Simulation summary

When cubic CaPbCrNbO₆ (F4̄3m) is calculated with DFT (PBEsol), the formation energy is -2.34 eV atom⁻¹.
We ran DFT (PBEsol) on monoclinic IrCo₂Pt (C2/m) and found that its d_min(Pt–first shell) is 2.624 Å and its longest Pt–X distance (X = first-shell neighbor) is 2.654 Å.
When Cd3Hg2S2Te3 (Cm) (-1.5% biaxial strain in the (001) plane) is calculated with PBE+D3(BJ), the E_strain is 1.495 meV atom⁻¹ and the half-trace of the in-plane stress tensor (compression negative) is -0.642 GPa.
When orthorhombic FePt₂Mn (Pmmm) (-1% axial strain in the [010] direction) is calculated with PET-OMat-S (machine-learned potential), the E_strain is 0.959 meV atom⁻¹ and the uniaxial stress (tension positive) is -2.233 GPa.